Calculations on intermetallic V4Al5 in No. 12 with r²SCAN yield a mass density of 4.24 g/cm^3, an E_coh of 4.35 eV per atom and a density of states at the Fermi energy of 0.38 per eV per atom.